DFT results

Hf4CN [I41md, no. 109] by r2SCAN -> electronic density of states near the Fermi level (within about 0.4 eV) 0.429 states/eV per atom
tetragonal Na3SbS4 [P-421c], neutral Sb vacancy, 32-atom cell by HSE06 -> mean outward relaxation of the nearest neighbours around the defect -0.741 Å, largest displacement magnitude among host-lattice atoms 0.869 Å
In3GaAs3Sb [R3m] by r2SCAN -> cell parameter a 4.326 Å, cell length c 42.33 Å
ScTa2Ga4, (101) film, ca. 13 Å thick, in the ordered crystal's own setting, outermost Ga sites occupied by In by r2SCAN -> vacuum work function 4.56 eV
Ti6NO [P-31c], (10-11) surface, 8.0 Å film by r2SCAN+D3(BJ) (remark: doubtful: it includes the strain energy of another functional's geometry) -> surface formation energy 2.82 J m-2
LiCa2Y3S6 [C2/m, no. 12] by LDA (remark: doubtful: it includes the strain energy of another functional's geometry) -> ΔE_f -2.20 eV/atom
SnHg3S4 [I-42m, no. 121], Cu on the Sn site, 1/4 substitution by LDA -> substitution energy -0.84 eV
ScIn6GaN8 [Pm, no. 6], neutral In interstitial, 32-atom cell, μ_i = μ_i(pure element) by HSE06 (remark: doubtful: it includes the strain energy of another functional's geometry) -> energy of formation 7.04 eV